[r2SCAN+rVV10//rev-vdW-DF2] reaction ScCp2Cl* → ScCp2* + Cl* on Sc/Si-terminated ScSi(010) (axes c < a < b) (remark: the same calculation in rev-vdW-DF2 missed its lab check): activation barrier from the adsorbed reactant = 0.30 eV, energy of the transition state relative to the gas-phase reactant = -2.26 eV
[r2SCAN+rVV10//rev-vdW-DF2] N–H scission of adsorbed N,N'-dimethylacetamidine to adsorbed N,N'-dimethylacetamidinate and adsorbed H on Al/Ru-terminated RuAl(110), HMe-amd: N,N'-dimethylacetamidine, Me-amd: N,N'-dimethylacetamidinate (remark: the same calculation in rev-vdW-DF2 missed its lab check; the slab's lower magnetic state isn't used): activation barrier from the adsorbed reactant = 0.94 eV, energy of the transition state relative to the gas-phase reactant = -1.35 eV
[RPBE//rev-vdW-DF2] the reaction CH4* → CH3* + H* on Rh(211) precovered with 7.5 CH3 per nm², 1.07 nm² cell: activation barrier from the adsorbed reactant = 2.08 eV, reverse activation barrier from the separately adsorbed products = 0.31 eV, energy of the transition state relative to the gas-phase reactant = 2.13 eV, energy of the transition state less that on the clean surface, both relative to the gas = 1.42 eV
[RPBE//rev-vdW-DF2] SiCl4(a) → SiCl3(a) + Cl(a) on Si-terminated TaSi2(10-12) predosed to a coverage of 17.7 Ta atoms/nm², surface cell area 1.53 nm² (remark: the surface itself rearranges; an adsorbed state may be short-lived; it may split as it lands; the layer has a lower arrangement that the search missed; the path may rise further; only an estimate, as no saddle converged; further bonds break past the saddle; the reactant is unbound in this method, so this means little): activation barrier from the adsorbed reactant = 0.09 eV
[RPBE//rev-vdW-DF2] elementary step SiH3SiH* → SiH3* + SiH* on Ti5Si3(0001) with mixed Si/Ti termination (remark: the program warned about an electronic state; an earlier saddle may be higher): activation barrier from the adsorbed reactant = 0.44 eV
[RPBE//rev-vdW-DF2] reaction Ni(dmap)2* → Ni(CH3N(CH3)CH2C(CH3)O)(dmap)* + H* on Al/Ni-terminated NiAl(110) precovered with 1.8 dmap per nm², 1.64 nm² cell, dmap: 1-dimethylamino-2-propoxide (remark: the barrier may be too high, as the path starts above the reactants' lowest state; the layer rearranges into a higher form than its reference, and a lower one may exist; the search may have missed a lower arrangement of the layer; the reactant is unbound in this method, so this means little): activation barrier from the adsorbed reactant = 2.26 eV
[RPBE//rev-vdW-DF2] (CH3)2NNH2* → CH3N(CH2)NH2* + H* on Mo(110) precovered with 10.7 NH/nm², surface cell area 1.12 nm²: activation barrier from the adsorbed reactant = 1.80 eV, energy of the transition state relative to the gas-phase reactant = 1.80 eV
[rev-vdW-DF2] the reaction Cu(hfac)(cod)* → Cu(CF3C(O)CC(CF3)O)(cod)* + H* on Al-terminated θ-CuAl2(001) precovered with 3.8 C2H5 per nm², 1.83 nm² cell, cod: 1,5-cyclooctadiene, hfac: hexafluoroacetylacetonate (remark: this method missed its lab check on clean surfaces' barriers; the layer rearranges into a higher form than its reference, and a lower one may exist; an adsorbed state may be short-lived; it may split as it lands; the surface itself rearranges): activation barrier from the adsorbed reactant = 2.37 eV
[optB88-vdW//rev-vdW-DF2] dissociation of adsorbed Ni(CH2CHCH2)2 into adsorbed Ni(CH2CHCH2)(CH2CHCH) and adsorbed H on Ni-terminated δ-Ni2Si(100), axes ordered b < a < c, at a CH2CHCH2 precoverage of 2.9 nm⁻², surface cell area 1.05 nm² (remark: the same calculation in rev-vdW-DF2 missed its lab check on clean surfaces' barriers; the layer rearranges into a higher form than its reference, and a lower one may exist): activation barrier from the adsorbed reactant = 0.99 eV, energy of the transition state relative to the gas-phase reactant = 0.07 eV
[optB88-vdW//rev-vdW-DF2] the reaction Ru(tmm)(CO)3* → Ru(CO)3* + tmm* on Ru(10-15) precovered with 11.8 H per nm², 1.69 nm² cell, tmm: trimethylenemethane (remark: the same calculation in rev-vdW-DF2 missed its lab check on clean surfaces' barriers; a ligand is bound by another atom than usual): activation barrier from the adsorbed reactant = 0.80 eV
[r2SCAN+rVV10//rev-vdW-DF2] *SiCl2N(CH3)2 → *SiClN(CH3)2 + *Cl on the Co/Si-terminated CoSi2(110) facet (remark: the same calculation in rev-vdW-DF2 missed its lab check): activation barrier from the adsorbed reactant = 0.38 eV
[RPBE//rev-vdW-DF2] elementary step Si2H6* → SiH3SiH2* + H* on CoSi(100) (Co/Si termination, Si precoverage 13.7 nm⁻²), surface cell area 1.17 nm² (remark: the reactant is unbound in this method, so this means little): activation barrier from the adsorbed reactant = 0.56 eV